Na2In2S3Te (C2) by PET-OMat-S (machine-learned potential) -> VRH shear modulus G 8.91 GPa, isotropic Young's modulus in the Voigt–Reuss–Hill (VRH) scheme 24.01 GPa, ν_VRH 0.347, aggregate compressional wave velocity VP 3.323 km/s, polycrystalline shear wave velocity 1.606 km/s, Debye temperature ΘD from the average sound velocity 172.9 K